Simulation summary

| formula | space group | system | theory | result |
|---|---|---|---|---|
| monoclinic Cs₂Al₂P₂S | C2/m, #12 | - | hybrid DFT (HSE06) | lattice parameter along the a axis 13.12 angstrom; lattice constant b 3.978 angstrom; c-axis length 8.753 angstrom; density 3.498 g/cm3; average nearest-neighbour interatomic distance 2.633 angstrom; angle between the a and c axes of the conventional cell 120.7 ° |
| rhombohedral ordered In₀.₆Ga₀.₄As₀.₈Sb₀.₂ | R3m, #160 | Zn_Ga (site 2 of 2), 1 in every 8 substituted | DFT (r2SCAN) | lattice parameter along the a axis 4.238 angstrom; c-axis length 52.71 angstrom; average distance from the dopant site to its 4 nearest neighbors 2.509 angstrom; lattice volume change on a per-atom basis -0.579 % |
| orthorhombic LaCoPdP₂ | Cmme, #67 | - | DFT (r2SCAN) | lattice parameter along the a axis 5.872 angstrom; lattice constant b 5.892 angstrom; c-axis length 9.399 angstrom |
| monoclinic GeSi₂O₆ | C2/c, #15 | Ga_Ge, 1 in every 4 substituted | DFT (r2SCAN) | lattice parameter along the a axis 10.68 angstrom; lattice constant b 11.10 angstrom; c-axis length 5.097 angstrom; average distance from the dopant site to its 4 nearest neighbors 1.815 angstrom; lattice volume change on a per-atom basis 1.517 % |
| monoclinic ordered Cd₀.₆Hg₀.₄Te | Cm, #8 | - | DFT (r2SCAN) | lattice parameter along the a axis 8.039 angstrom; lattice constant b 23.19 angstrom; c-axis length 4.643 angstrom |
| rock-salt HfN | Fm-3m | Mn substituting for Hf, 3.7% Mn | DFT (PBEsol) | lattice parameter along the a axis 4.497 angstrom; average distance from the dopant site to its 6 nearest neighbors 2.274 angstrom; lattice volume change on a per-atom basis -0.306 % |
| In4Ga4P3As5 | P3m1 | - | DFT (r2SCAN) | lattice parameter along the a axis 4.093 angstrom; c-axis length 27.13 angstrom |
| In5GaP5Sb | Pmm2 | - | DFT (r2SCAN) | lattice parameter along the a axis 4.194 angstrom; lattice constant b 4.197 angstrom; c-axis length 17.85 angstrom |